Simulation summary

monoclinic Pb<sub>4</sub>HfZr<sub>3</sub>S<sub>12</sub> in Pm, #6 / HSE03 (remark: doubtful: it includes the strain energy of another functional's geometry) / PbZrS<sub>3</sub>–PbHfS<sub>3</sub> mixing energy (Pnma endmembers as reference): 0.246 meV/atom